Simulation summary

DFT-LDA gives beta-CrRbCl$_{3}$ (remark: not the ground state) a largest spin moment on one atom of 3.688 μB.

DFT (PBEsol) predicts that PdMnO$_{4}$ (P2$_{1}$/c) (remark: doubtful: it relaxed to a cell whose proportions differ from the given one's by over 8%) has a largest spin moment on one atom of 2.258 μB.

DFT (PBEsol) gives IrBa (11$\bar{2}$0) (R$\bar{3}$m) (4.4 Å thick) a largest spin moment on one atom of 0.000 μB.

r2SCAN+rVV10 predicts that TiVO3 (R-3) has a largest spin moment on one atom of 1.996 μB.

r2SCAN meta-GGA predicts that a manganese dopant on a titanium site (MnTi) (site 2 of 2) in Ti$_{3}$La$_{4}$O$_{12}$ (R$\bar{3}$) (1 of 6 replaced) (remark: doubtful: differences from other cells or methods may come from unequal k-meshes, smearings or other settings) has a largest spin moment on one atom of 2.557 μB.

rVV10 gives a sheet of vanadium diselenide (P$\bar{6}$m2) (1-layer) a largest spin moment on one atom of 0.989 μB.

HISS gives a sheet of TiV2Se6 (C2/m) (1 layer) (remark: doubtful: the cells may be in different spin or electronic states, so their differences needn't come from the stated change) a largest spin moment on one atom of 1.827 μB.

r2SCAN+D3(BJ)-ATM predicts that a neutral lutetium interstitial (Lu$_{i}$) in lutetium trifluoride (Pm$\bar{3}$m) (supercell size: 32 atoms) (remark: doubtful: the result may have an error that comes from the set-up or the analysis) has a largest spin moment on one atom of 0.118 μB.